DFT results

According to SevenNet-l3i5 (machine-learned potential), TlInZnSiTe<sub>4</sub> (I222) (ε_[100] = +1%, uniaxial) (remark: without LO-TO splitting) has a highest-frequency Γ mode without LO–TO splitting of 326 1/cm.
At the DFT (PBEsol) level, the rubidium thallium sulfide RbTlS<sub>2</sub> (P-6m2) (remark: without LO-TO splitting) shows a highest-frequency Γ mode without LO–TO splitting of 486 1/cm.
According to MACE-MPA-0 (machine-learned potential), Cu<sub>2</sub>CdSnSSe<sub>3</sub> (Cm) (ε_[010] = +2%, uniaxial) (remark: without LO-TO splitting) has a highest-frequency Γ mode without LO–TO splitting of 283 1/cm.
At the HSE12 level, the lanthanum nickel oxide La<sub>2</sub>NiO<sub>2</sub> (I4/mmm) (remark: without LO-TO splitting) shows a highest-frequency Γ mode without LO–TO splitting of 313 1/cm.
According to PET-OMat-S (machine-learned potential), the Mg-Pd-Ag compound MgPd<sub>2</sub>Ag (Fm-3m) (remark: without LO-TO splitting) has a highest-frequency Γ mode without LO–TO splitting of 236 1/cm.
At the DFT (PBEsol) level, the lithium strontium calcium arsenide Li<sub>2</sub>SrCaAs<sub>2</sub> (P-3m1) (remark: without LO-TO splitting) shows a highest-frequency Γ mode without LO–TO splitting of 416 1/cm.
At the DFT (r2SCAN) level, Fe2PtPd (P4/mmm) (+1.6% biaxial strain in the (001) plane) (remark: without LO-TO splitting) shows a highest-frequency Γ mode without LO–TO splitting of 241 1/cm.
At the DFT (r2SCAN) level, the cobalt nickel cadmium nitride Co<sub>2</sub>NiCdN (P4/mmm) (cell parameters taken from Co<sub>2</sub>NiZnN) (remark: without LO-TO splitting) shows a highest-frequency Γ mode without LO–TO splitting of 655 1/cm.